{"formula": "CuHf₄Ir", "sg": "Cmmm, orthorhombic", "xc": "DFT (r2SCAN)", "principal EFG component Vzz at the Ir site [×10²¹ V/m²]": -8.06, "quadrupole asymmetry parameter for iridium": 0.73, "Ir quadrupolar coupling constant CQ (absolute value) [MHz]": 159, "position of the highest-frequency peak in the iridium NQR spectrum [MHz]": 86.3}